{"compound": "MnMo5", "space_group": "Cmmm, #65", "method": "PET-OMat-S (machine-learned potential)", "remark": "not the ground state", "lowest optical phonon at the zone centre (negative if imaginary) [cm⁻¹]": 123.9}
{"compound": "WRuCu", "space_group": "I4mm, #107", "method": "OFR2", "formation energy [eV/atom]": 0.18}
{"compound": "As2Ga2S3Te3", "space_group": "R3m", "system": "-1% biaxial strain in the (0001) plane", "method": "rev-vdW-DF2", "volume [Å³/atom]": 23.1}
{"compound": "RbBaP", "space_group": "F-43m, #216", "method": "RS-DDH", "calculated smallest direct gap [eV]": 2.083, "median energy of the optical transitions [eV]": 4.441}